Calculated properties

We ran PET-OMAD-S (machine-learned potential) on a neutral missing lanthanum atom (v_La) in Sn3RhLa (space group I4mm) (25-atom supercell, referenced to the pure elements) and found that its formation enthalpy is 3.25 eV. When BaZrO3 (space group I4/mcm) is calculated with DFT-PBEsol, the calculated bandgap energy is 3.26 eV. Experimentally, BaZrO3 (cubic perovskite, Pm-3m) has a band gap of 5.3 eV. We ran DFT-HSE06 on the Ni2Hf2Mg (100) surface (space group P4/mbm) (film 10.8 angstroms in thickness) and found that its work function is 3.83 eV. We ran DFT-r2SCAN on neutral antisite antimony on the phosphorus sublattice (Sb_P) in BaSb2P (space group C2/m) (periodic cell with 32 atoms) and found that its average outward displacement of the defect's nearest neighbors is 0.216 Å and its maximum host-atom displacement is 0.230 Å. When a neutral Ta vacancy (site 2 of 2) in TaWMoP3 (space group Pmm2) (48-atom cell, from the pure elements) is calculated with DFT-HSE06 (remark: doubtful: it includes the strain energy of another functional's geometry), the formation enthalpy is 3.62 eV. We ran DFT-r2SCAN on a neutral missing lead atom (v_Pb) in PbAgBr3 (space group Pm) (periodic cell with 35 atoms) and found that its average outward displacement of the defect's nearest neighbors is -0.064 Å and its maximum host-atom displacement is 0.573 Å. We ran DFT-PBEsol on the (001) surface of Ga2Al (space group P4/mmm) (12.2 Å film) (remark: doubtful) and found that its DOS within ~0.2 eV of E_F is 0.352 states/eV per atom. We ran DFT-PBEsol on the Pd2LuSi (100) surface (space group Pnma) (film 7.1 angstroms in thickness) and found that its surface energy γ is 1.96 J m-2. When the half-Heusler BiNiZr (110) surface (film 11.0 angstroms in thickness) is calculated with r2SCAN+rVV10, the DOS within ~0.2 eV of E_F is 0.472 states/eV per atom. We ran DFT-r2SCAN on the ordered AlP0.25As0.75 (11-20) surface (space group P3m1) (film 6.0 angstroms in thickness) and found that its electron affinity is 4.35 eV. When the SnTi2N (11-20) surface (space group R3m) (film 4.6 angstroms in thickness) is calculated with DFT (LDA) (remark: doubtful: it includes the strain energy of another functional's geometry), the surface energy γ is 1.89 J m-2. We ran DFT-HSE06 on a neutral missing gold atom (v_Au) in GaAuNi2 (space group P4/mmm) (32-atom supercell, referenced to the pure elements) (remark: doubtful: it includes the strain energy of another functional's geometry) and found that its formation enthalpy is 1.70 eV. We ran HISS on Nb2FeO6 (space group C2/m) and found that its largest local magnetic moment (spin contribution) is 3.573 μ_B. In experiments on Nb2FeO6 (Pbcn), the ordered moment is 3.87 μB (for Fe, 4.2 K). When the AgPdPtB (11-20) surface (space group R3m) (film 9.2 angstroms in thickness) is calculated with MGGAC, the work function is 4.57 eV. When RhY3 (space group Pnma) is calculated with DFT-r2SCAN, the DOS within ~0.4 eV of E_F is 1.048 states/eV per atom. When nickel incorporated on the rhodium sublattice (Ni_Rh) in Rh2BaP2 (space group I4/mmm) (1 out of 10) is calculated with DFT-r2SCAN, the a is 3.962 Å, the cell parameter along the c axis is 12.60 Å, the average distance from the dopant site to its 4 nearest neighbors is 2.241 Å and the change in average atomic volume is -0.299 %.